{"formula": "CaSrSb2As2", "sg": "Pm", "case": "on the lattice of BaSrSb2As2", "xc": "hybrid DFT (HSE06)", "remark": "doubtful", "density of states N(E) averaged over approximately EF ± 0.2 eV [states/eV per atom]": 0.271}